Relaxed structures from a DFT study of Ta on Al's site at the coherent twin boundary on (111) in Al3Sc (Pm-3m); a mirror twin

They can include metastable forms, forms that only their symmetry keeps from distorting, and reference structures, such as a clean host or a free molecule. Many lattices were held, and may come from another functional. Learned potentials proposed many of the starting structures, and made any amorphous part.

A periodic cell with the fault and a point defect at one site (125 Al, 42 Sc and 1 Ta atoms), relaxed in r2SCAN:
168
Lattice="8.668 -5.0045 0 0 10.0089 0 0 0 32.944" pbc="T T T"
Sc 5.773 -3.331 1.221
Al 8.664 -3.333 1.227
Al 4.329 -0.832 1.227
Al 7.221 -0.831 1.226
Sc 2.882 1.67 1.221
Al 5.775 1.667 1.221
Al 1.442 4.173 1.223
Al 4.329 4.173 1.219
Al 7.223 4.174 1.221
Sc 0 6.672 1.213
Al 2.886 6.674 1.223
Al 1.441 9.175 1.226
Sc 8.663 -5 3.594
Al 7.223 -2.494 3.581
Al 2.882 -0.004 3.581
Sc 5.772 0.002 3.594
Al 8.667 0.002 3.585
Al 1.449 2.507 3.595
Al 4.314 2.5 3.572
Al 7.235 2.496 3.555
Sc 2.884 5.008 3.579
Al 5.77 5.023 3.572
Al 1.442 7.507 3.585
Al 4.332 7.501 3.595
Al 7.223 -4.171 5.935
Al 5.772 -1.676 5.926
Al 1.448 0.844 5.926
Al 4.334 0.835 5.935
Al 7.238 0.823 5.945
Sc 5.824 3.31 5.856
Al 1.461 5.829 5.945
Al 0.017 8.334 5.945
Sc 2.886 -1.665 5.971
Sc 8.663 -1.667 5.971
Al 2.926 3.363 5.997
Al 4.33 5.793 5.997
Al 8.665 -3.438 8.291
Sc 5.81 -3.277 8.291
Al 4.42 -0.781 8.291
Al 7.143 -0.759 8.291
Sc 2.853 1.611 8.291
Al 5.773 1.661 8.291
Ta 4.432 4.114 8.291
Al 1.644 4.208 8.291
Al 7.227 4.179 8.291
Al 2.956 6.481 8.291
Sc 0.035 6.652 8.291
Al 1.339 9.207 8.291
Al 7.223 -4.171 10.647
Sc 2.886 -1.665 10.611
Sc 8.663 -1.667 10.611
Al 4.334 0.835 10.647
Al 7.238 0.823 10.637
Al 2.926 3.363 10.584
Al 1.461 5.829 10.637
Al 4.33 5.793 10.584
Al 0.017 8.334 10.637
Al 5.772 -1.676 10.655
Al 1.448 0.844 10.655
Sc 5.824 3.31 10.726
Sc 8.663 -5 12.987
Al 7.223 -2.494 13.001
Al 2.882 -0.004 13.001
Sc 5.772 0.002 12.987
Al 8.667 0.002 12.997
Al 1.449 2.507 12.987
Al 4.314 2.5 13.01
Al 7.235 2.496 13.027
Sc 2.884 5.008 13.003
Al 5.77 5.023 13.01
Al 1.442 7.507 12.997
Al 4.332 7.501 12.987
Sc 5.773 -3.331 15.361
Al 8.664 -3.333 15.355
Al 4.329 -0.832 15.355
Al 7.221 -0.831 15.356
Sc 2.882 1.67 15.361
Al 5.775 1.667 15.36
Al 1.442 4.173 15.359
Al 4.329 4.173 15.363
Al 7.223 4.174 15.36
Sc 0 6.672 15.369
Al 2.886 6.674 15.359
Al 1.441 9.175 15.356
Al 7.22 -4.169 17.716
Sc 2.885 -1.666 17.716
Al 5.775 -1.665 17.715
Sc 8.664 -1.666 17.716
Al 1.44 0.836 17.715
Al 4.331 0.836 17.716
Al 7.219 0.836 17.718
Al 2.886 3.341 17.715
Sc 5.777 3.338 17.716
Al 8.664 3.339 17.718
Al 1.443 5.84 17.718
Al 4.329 5.839 17.715
Sc 8.664 -5.002 20.081
Al 4.328 -2.499 20.074
Al 7.22 -2.5 20.074
Al 2.885 0.001 20.074
Sc 5.774 0.002 20.081
Al 8.664 0.002 20.075
Al 1.439 2.506 20.074
Al 4.332 2.505 20.075
Al 7.218 2.505 20.076
Sc 2.886 5.006 20.081
Al 5.775 5.005 20.075
Al 1.441 7.51 20.075
Sc 5.774 -3.334 22.44
Al 8.663 -3.332 22.422
Al 1.441 -0.832 22.422
Al 4.328 -0.832 22.422
Al 7.22 -0.832 22.422
Sc 2.885 1.671 22.44
Al 5.774 1.672 22.422
Sc 8.663 1.671 22.44
Al 1.438 4.172 22.422
Al 4.33 4.173 22.422
Al 7.218 4.172 22.422
Al 2.884 6.677 22.422
Al 7.293 -4.211 24.763
Sc 2.885 -1.666 24.763
Sc 8.664 -1.665 24.763
Al 5.774 -1.58 24.763
Al 1.366 0.794 24.763
Al 4.404 0.794 24.763
Al 7.144 0.794 24.763
Sc 5.773 3.34 24.763
Al 2.884 3.425 24.763
Al 8.664 3.425 24.763
Al 1.514 5.799 24.763
Al 4.255 5.799 24.763
Sc 5.774 -3.334 27.086
Al 8.663 -3.332 27.104
Al 1.441 -0.832 27.103
Al 4.328 -0.832 27.104
Al 7.22 -0.832 27.103
Sc 2.885 1.671 27.086
Al 5.774 1.672 27.104
Sc 8.663 1.671 27.085
Al 1.438 4.172 27.104
Al 4.33 4.173 27.104
Al 7.218 4.172 27.104
Al 2.884 6.677 27.104
Sc 8.664 -5.002 29.445
Sc 5.774 0.002 29.445
Al 7.218 2.505 29.45
Sc 2.886 5.006 29.445
Al 4.328 -2.499 29.452
Al 7.22 -2.5 29.452
Al 2.885 0.001 29.452
Al 8.664 0.002 29.451
Al 1.439 2.506 29.452
Al 4.332 2.505 29.451
Al 5.775 5.005 29.451
Al 1.441 7.51 29.451
Al 7.22 -4.169 31.81
Sc 2.885 -1.666 31.81
Al 5.775 -1.665 31.811
Sc 8.664 -1.666 31.81
Al 1.44 0.836 31.811
Al 4.331 0.836 31.81
Al 7.219 0.836 31.807
Al 2.886 3.341 31.811
Sc 5.777 3.338 31.81
Al 8.664 3.339 31.807
Al 1.443 5.84 31.808
Al 4.329 5.839 31.811

A periodic cell with the fault and a point defect at one site (125 Al, 42 Sc and 1 Ta atoms), relaxed in r2SCAN:
168
Lattice="8.668 -5.0045 0 0 10.0089 0 0 0 32.944" pbc="T T T"
Sc 5.79 -3.325 1.223
Al 1.465 -0.824 1.226
Al 4.339 -0.823 1.233
Al 7.232 -0.824 1.22
Al 0.019 1.681 1.226
Sc 2.907 1.678 1.214
Al 5.791 1.673 1.225
Al 1.456 4.169 1.233
Al 4.345 4.179 1.225
Al 7.228 4.173 1.216
Sc 0.015 6.677 1.223
Al 2.902 6.675 1.22
Sc 8.639 4.988 3.547
Al 4.336 -2.487 3.574
Al 7.23 -2.502 3.586
Al 2.867 0.04 3.647
Sc 5.797 0 3.592
Al 1.468 2.463 3.647
Al 4.33 2.5 3.589
Al 7.224 2.497 3.595
Al 0.014 4.999 3.574
Sc 2.899 5.02 3.592
Al 5.775 5.008 3.595
Al 1.448 7.513 3.586
Al 5.774 -1.672 5.944
Al 4.252 0.84 5.929
Al 7.206 0.849 5.944
Al 2.854 3.262 5.929
Al 1.439 5.836 5.944
Al 4.338 5.816 5.944
Al 7.275 -4.181 5.957
Sc 8.632 -1.618 5.963
Ta 1.424 0.822 5.967
Sc 5.769 3.331 5.962
Sc 2.915 8.285 5.963
Al 0.017 8.391 5.957
Al 1.386 -0.785 8.257
Al 4.395 -0.795 8.305
Al 7.135 -0.811 8.309
Al 0.013 1.592 8.257
Al 5.769 1.58 8.284
Sc 8.648 1.644 8.294
Sc 2.902 1.675 8.337
Al 1.509 4.204 8.305
Al 4.253 4.206 8.284
Al 7.288 4.208 8.276
Al 2.865 6.585 8.309
Sc 5.748 6.668 8.294
Al 5.771 -1.682 10.643
Sc 8.663 -1.675 10.636
Al 7.214 0.829 10.641
Sc 5.765 3.328 10.632
Al 8.659 3.346 10.618
Al 1.429 5.839 10.643
Al 4.325 5.833 10.641
Al 7.227 5.826 10.618
Sc 2.881 8.34 10.636
Al 1.427 0.824 10.656
Al 4.328 0.826 10.654
Al 2.88 3.335 10.654
Al 7.214 -2.51 12.997
Al 2.879 -0.004 13.001
Sc 5.77 -0.007 12.99
Al 8.658 -0.004 12.999
Al 1.436 2.495 13.001
Al 4.327 2.498 13.002
Al 7.213 2.497 12.997
Sc 2.879 5.001 12.99
Al 5.769 4.998 12.997
Sc 8.653 4.996 12.987
Al 1.434 7.503 12.997
Al 4.325 7.5 12.999
Al 8.662 -3.341 15.356
Al 4.327 -0.838 15.356
Al 7.215 -0.838 15.356
Sc 2.882 1.664 15.36
Al 5.772 1.664 15.354
Sc 8.661 1.665 15.359
Al 1.438 4.166 15.356
Al 4.327 4.166 15.354
Al 7.217 4.167 15.356
Al 2.882 6.667 15.356
Sc 5.773 6.668 15.359
Al 1.438 9.171 15.356
Al 5.775 -1.67 17.712
Sc 8.663 -1.67 17.713
Al 1.44 0.831 17.714
Al 4.33 0.831 17.714
Al 7.218 0.831 17.712
Al 2.885 3.334 17.714
Sc 5.774 3.334 17.712
Al 8.664 3.336 17.713
Al 1.441 5.836 17.712
Al 4.329 5.836 17.712
Al 7.221 5.835 17.713
Sc 2.885 8.338 17.713
Al 4.331 -2.502 20.071
Al 7.224 -2.502 20.071
Al 2.888 -0.002 20.072
Sc 5.778 -0.001 20.077
Al 1.442 2.502 20.072
Al 4.335 2.503 20.072
Al 7.22 2.503 20.072
Al -0.001 5.002 20.071
Sc 2.888 5.004 20.077
Al 5.778 5.002 20.072
Sc 8.667 5.004 20.077
Al 1.445 7.507 20.071
Sc 5.78 -3.335 22.438
Al 1.446 -0.834 22.419
Al 4.334 -0.834 22.419
Al 7.226 -0.835 22.419
Al 0.001 1.67 22.419
Sc 2.891 1.669 22.439
Al 5.781 1.671 22.419
Al 1.445 4.171 22.419
Al 4.337 4.171 22.419
Al 7.224 4.171 22.419
Sc 0.001 6.673 22.438
Al 2.89 6.675 22.419
Al 7.302 -4.211 24.76
Sc 2.893 -1.666 24.76
Al 5.783 -1.58 24.76
Al 1.373 0.793 24.761
Al 4.413 0.793 24.76
Al 7.153 0.793 24.76
Sc 0.004 3.339 24.76
Sc 5.782 3.338 24.76
Al 2.893 3.426 24.76
Al 1.524 5.798 24.76
Al 4.263 5.798 24.76
Al 0.004 8.429 24.76
Sc 5.785 -3.332 27.083
Al 1.452 -0.83 27.102
Al 4.34 -0.83 27.102
Al 7.232 -0.832 27.102
Al 0.007 1.673 27.102
Sc 2.896 1.672 27.082
Al 5.786 1.674 27.102
Al 1.451 4.174 27.102
Al 4.343 4.174 27.102
Al 7.23 4.174 27.101
Sc 0.007 6.677 27.083
Al 2.896 6.679 27.102
Sc 0.009 0.005 29.442
Sc 5.789 0.005 29.441
Al 7.232 2.509 29.45
Sc 2.899 5.011 29.441
Al 5.789 5.008 29.45
Al 4.342 -2.496 29.451
Al 7.233 -2.496 29.451
Al 2.899 0.006 29.452
Al 1.455 2.508 29.452
Al 4.345 2.508 29.451
Al 0.009 5.008 29.451
Al 1.455 7.512 29.451
Al 7.235 -4.163 31.81
Sc 2.903 -1.66 31.813
Al 5.79 -1.659 31.811
Al 1.459 0.842 31.806
Al 4.348 0.841 31.807
Al 7.233 0.84 31.809
Sc 0.014 3.344 31.813
Al 2.902 3.345 31.807
Sc 5.79 3.343 31.809
Al 1.458 5.844 31.811
Al 4.344 5.844 31.809
Al 0.012 8.347 31.81

A periodic cell with the fault and a point defect at one site (125 Al, 42 Sc and 1 Ta atoms), relaxed in r2SCAN:
168
Lattice="8.668 -5.0045 0 0 10.0089 0 0 0 32.944" pbc="T T T"
Sc 5.794 -3.315 1.222
Al 8.666 -3.332 1.239
Al 4.345 -0.822 1.232
Al 7.228 -0.813 1.218
Sc 2.863 1.653 1.181
Al 1.461 4.174 1.232
Al 7.224 4.171 1.235
Sc 0.026 6.675 1.222
Al 2.91 6.666 1.218
Al 1.448 9.171 1.239
Al 5.764 1.711 1.291
Al 4.364 4.136 1.291
Al 7.231 -2.523 3.594
Sc 5.809 -0.056 3.605
Sc 0.001 0 3.6
Al 8.666 0.002 3.597
Al 2.913 0.061 3.612
Al 1.51 2.492 3.612
Ta 4.332 2.501 3.592
Al 7.149 2.514 3.576
Al 5.751 4.934 3.576
Sc 2.856 5.059 3.605
Al 1.43 7.524 3.594
Al 4.335 7.504 3.597
Al 1.437 0.83 5.95
Al 4.304 0.867 5.895
Al 2.903 3.294 5.895
Al 8.665 3.329 5.94
Al 7.215 5.84 5.94
Al 5.759 -1.665 5.967
Sc 8.641 -1.672 5.977
Al 7.209 0.829 5.952
Sc 5.797 3.347 6.016
Al 1.438 5.819 5.967
Al 4.323 5.828 5.952
Sc 2.872 8.32 5.977
Al 8.648 -3.431 8.296
Al 4.394 -0.794 8.292
Al 7.135 -0.802 8.307
Al 5.755 1.569 8.297
Sc 2.864 1.654 8.31
Sc 8.649 1.656 8.296
Al 1.509 4.203 8.292
Al 4.236 4.2 8.297
Al 7.286 4.206 8.305
Al 2.873 6.58 8.307
Sc 5.759 6.662 8.296
Al 1.353 9.205 8.296
Al 5.766 -1.679 10.642
Sc 8.657 -1.677 10.626
Al 1.429 0.825 10.645
Al 4.322 0.825 10.64
Al 7.212 0.827 10.641
Al 2.875 3.33 10.64
Sc 5.764 3.328 10.624
Al 8.654 3.328 10.641
Al 1.429 5.833 10.642
Al 4.322 5.833 10.641
Al 7.209 5.831 10.641
Sc 2.877 8.336 10.626
Al 7.211 -2.509 12.991
Al 2.879 -0.005 12.993
Sc 5.769 -0.005 12.985
Al 8.658 -0.003 12.991
Al 1.435 2.496 12.993
Al 4.323 2.496 12.993
Al 7.213 2.497 12.992
Sc 2.88 4.999 12.985
Al 5.769 4.998 12.992
Sc 8.657 4.998 12.987
Al 1.432 7.5 12.991
Al 4.327 7.499 12.991
Al 5.772 1.666 15.35
Al 4.328 4.166 15.35
Al 8.662 -3.341 15.352
Al 4.329 -0.837 15.352
Al 7.215 -0.837 15.351
Sc 2.882 1.664 15.355
Sc 8.662 1.665 15.354
Al 1.439 4.168 15.352
Al 7.218 4.167 15.352
Al 2.883 6.667 15.351
Sc 5.773 6.669 15.354
Al 1.437 9.172 15.352
Al 5.776 -1.668 17.71
Sc 8.665 -1.669 17.708
Al 1.44 0.831 17.709
Al 4.332 0.832 17.71
Al 7.22 0.832 17.71
Al 2.886 3.335 17.71
Sc 5.775 3.334 17.707
Al 8.665 3.336 17.71
Al 1.443 5.836 17.71
Al 4.331 5.837 17.71
Al 7.222 5.836 17.71
Sc 2.887 8.339 17.708
Al 4.334 -2.501 20.068
Al 7.226 -2.501 20.069
Sc 0.001 0.001 20.076
Al 2.89 -0.001 20.068
Sc 5.78 0.001 20.075
Al 1.444 2.504 20.068
Al 4.336 2.504 20.068
Al 7.223 2.503 20.068
Al 0.001 5.004 20.068
Sc 2.891 5.005 20.075
Al 5.78 5.004 20.068
Al 1.447 7.508 20.069
Sc 5.783 -3.334 22.436
Al 1.45 -0.832 22.417
Al 4.337 -0.832 22.417
Al 7.229 -0.832 22.417
Al 0.005 1.672 22.417
Sc 2.894 1.671 22.434
Al 5.784 1.673 22.417
Al 1.448 4.172 22.417
Al 4.341 4.172 22.417
Al 7.227 4.173 22.417
Sc 0.005 6.675 22.436
Al 2.894 6.676 22.417
Al 7.307 -4.209 24.758
Sc 2.897 -1.665 24.759
Al 5.786 -1.577 24.759
Al 1.379 0.796 24.758
Al 4.415 0.796 24.758
Al 7.156 0.796 24.759
Sc 0.007 3.341 24.759
Sc 5.786 3.341 24.758
Al 2.897 3.426 24.758
Al 1.527 5.799 24.759
Al 4.267 5.799 24.759
Al 0.008 8.433 24.758
Sc 5.789 -3.33 27.078
Al 1.458 -0.828 27.099
Al 4.343 -0.829 27.101
Al 7.235 -0.829 27.102
Al 0.012 1.676 27.099
Sc 2.898 1.673 27.083
Al 5.789 1.677 27.102
Al 1.454 4.175 27.101
Al 4.347 4.175 27.102
Al 7.233 4.176 27.099
Sc 0.011 6.679 27.078
Al 2.9 6.68 27.102
Sc 0.013 0.007 29.437
Sc 5.794 0.01 29.445
Al 4.351 2.512 29.447
Al 7.236 2.511 29.447
Sc 2.905 5.013 29.445
Al 5.793 5.011 29.447
Al 4.348 -2.494 29.452
Al 7.237 -2.495 29.451
Al 2.903 0.005 29.452
Al 1.455 2.512 29.452
Al 0.014 5.012 29.452
Al 1.458 7.515 29.451
Al 7.241 -4.161 31.811
Sc 2.909 -1.662 31.818
Al 5.796 -1.66 31.805
Al 1.45 0.837 31.798
Al 4.361 0.845 31.811
Al 7.23 0.847 31.819
Sc 5.802 3.35 31.8
Sc 0.016 3.35 31.818
Al 2.912 3.354 31.811
Al 1.46 5.85 31.805
Al 4.348 5.838 31.819
Al 0.017 8.351 31.811

A periodic cell with the fault and a point defect at one site (125 Al, 42 Sc and 1 Ta atoms), relaxed in r2SCAN:
168
Lattice="8.668 -5.0045 0 0 10.0089 0 0 0 32.944" pbc="T T T"
Al 8.646 -3.399 1.214
Sc 5.753 -3.279 1.232
Al 4.331 -0.81 1.234
Al 7.226 -0.83 1.234
Sc 2.896 1.672 1.232
Al 1.464 4.156 1.234
Ta 7.228 4.173 1.234
Sc 0.037 6.622 1.232
Al 2.895 6.673 1.234
Al 1.38 9.187 1.214
Al 5.811 1.739 1.256
Al 4.411 4.163 1.256
Al 7.196 2.539 3.54
Al 5.797 4.962 3.54
Al 7.216 -2.512 3.599
Al 2.893 -0.001 3.591
Sc 5.766 -0.02 3.613
Al 8.65 0.008 3.611
Al 1.445 2.506 3.591
Al 4.335 2.503 3.597
Sc 2.866 5.004 3.613
Al 1.432 7.506 3.599
Al 4.332 7.487 3.611
Sc 0.029 0.017 3.651
Al 7.211 0.838 5.947
Al 4.331 5.826 5.947
Al 5.763 -1.676 5.96
Sc 8.649 -1.675 5.967
Al 1.439 0.831 5.967
Al 4.319 0.826 5.956
Al 2.875 3.327 5.956
Sc 5.759 3.325 5.985
Al 8.646 3.323 5.953
Al 1.431 5.829 5.96
Al 7.201 5.827 5.953
Sc 2.874 8.328 5.967
Al 8.655 -3.429 8.298
Al 4.394 -0.8 8.298
Al 7.138 -0.799 8.296
Al 5.765 1.576 8.302
Sc 2.877 1.661 8.307
Sc 8.653 1.662 8.297
Al 1.504 4.206 8.298
Al 4.247 4.204 8.302
Al 7.283 4.205 8.304
Al 2.877 6.582 8.296
Sc 5.766 6.663 8.297
Al 1.358 9.21 8.298
Al 5.768 -1.674 10.639
Sc 8.658 -1.676 10.625
Al 1.436 0.829 10.644
Al 4.324 0.828 10.643
Al 7.213 0.827 10.641
Al 2.879 3.33 10.643
Sc 5.767 3.33 10.628
Al 8.657 3.33 10.642
Al 1.434 5.832 10.639
Al 4.323 5.833 10.641
Al 7.212 5.832 10.642
Sc 2.878 8.335 10.625
Al 7.212 -2.509 12.992
Al 2.88 -0.004 12.992
Sc 5.77 -0.006 12.984
Al 8.659 -0.004 12.991
Al 1.437 2.496 12.992
Al 4.323 2.496 12.991
Al 7.215 2.496 12.991
Sc 2.88 5 12.984
Al 5.769 5 12.991
Sc 8.658 4.999 12.985
Al 1.434 7.5 12.992
Al 4.327 7.501 12.991
Al 8.661 -3.342 15.349
Al 4.328 -0.837 15.35
Al 7.216 -0.838 15.349
Al 5.772 1.663 15.35
Al 1.439 4.167 15.35
Al 4.326 4.167 15.35
Al 7.218 4.167 15.35
Al 2.882 6.668 15.349
Al 1.437 9.171 15.349
Sc 2.882 1.664 15.353
Sc 8.661 1.664 15.352
Sc 5.771 6.669 15.352
Al 5.774 -1.67 17.708
Sc 8.664 -1.671 17.705
Al 1.44 0.832 17.708
Al 4.331 0.831 17.708
Al 7.218 0.831 17.707
Al 2.885 3.335 17.708
Sc 5.774 3.334 17.706
Al 8.664 3.335 17.708
Al 1.441 5.835 17.708
Al 4.329 5.835 17.707
Al 7.22 5.836 17.708
Sc 2.885 8.338 17.705
Al 4.332 -2.502 20.065
Al 7.224 -2.502 20.066
Sc 0 0 20.072
Al 2.889 -0.002 20.066
Sc 5.778 -0.001 20.072
Al 1.443 2.503 20.066
Al 4.334 2.502 20.067
Al 7.221 2.503 20.066
Al -0.001 5.003 20.065
Sc 2.888 5.005 20.072
Al 5.778 5.002 20.066
Al 1.445 7.507 20.066
Sc 5.781 -3.334 22.432
Al 1.449 -0.833 22.414
Al 4.336 -0.833 22.413
Al 7.228 -0.832 22.414
Al 0.003 1.671 22.414
Sc 2.893 1.67 22.432
Al 5.782 1.671 22.415
Al 1.447 4.172 22.413
Al 4.338 4.171 22.415
Al 7.225 4.171 22.414
Sc 0.003 6.674 22.432
Al 2.893 6.676 22.414
Al 7.306 -4.208 24.757
Sc 2.898 -1.663 24.752
Al 5.787 -1.578 24.758
Al 1.378 0.796 24.756
Al 4.418 0.796 24.755
Al 7.158 0.796 24.758
Sc 0.009 3.341 24.752
Sc 5.786 3.34 24.755
Al 2.898 3.428 24.755
Al 1.527 5.801 24.758
Al 4.268 5.801 24.758
Al 0.009 8.432 24.757
Sc 5.796 -3.327 27.082
Al 1.461 -0.827 27.097
Al 4.346 -0.828 27.098
Al 7.241 -0.828 27.101
Al 0.015 1.679 27.097
Sc 2.902 1.676 27.075
Al 5.793 1.676 27.099
Al 1.456 4.178 27.098
Al 4.348 4.179 27.099
Al 7.238 4.179 27.094
Sc 0.017 6.683 27.082
Al 2.903 6.685 27.101
Al 4.35 -2.489 29.444
Sc 0.024 0.014 29.432
Sc 5.801 0.008 29.446
Al 4.345 2.508 29.44
Al 0.02 5.011 29.444
Sc 2.907 5.02 29.446
Al 7.242 -2.501 29.459
Al 2.909 0.009 29.45
Al 1.462 2.515 29.45
Al 7.252 2.515 29.451
Al 5.804 5.022 29.451
Al 1.455 7.522 29.459
Sc 2.92 -1.663 31.81
Al 5.805 -1.668 31.802
Al 1.451 0.838 31.818
Al 4.344 0.836 31.822
Al 7.237 0.848 31.814
Al 2.896 3.344 31.822
Sc 5.761 3.326 31.771
Sc 0.02 3.36 31.81
Al 4.353 5.844 31.814
Al 1.458 5.861 31.802
Al 8.66 3.38 31.873
Al 7.257 5.809 31.873
